First-principles data

1. PdGa2 [Fm-3m], (311) surface: r2SCAN meta-GGA surface energy γ 0.9 J m-2
2. GaAlSb2 [R3m]: HSEsol theoretical electronic band gap 1.0 eV